crystal, symmetry, method, density of states within about 0.4 eV of the Fermi energy [states/eV per atom], alloy formation enthalpy from the P4/mmm parent compounds NbCuZn₂ and NbAuZn₂ [meV/atom]
Nb3Cu2AuZn6, Cmmm, optB88-vdW, 0.405, 1.067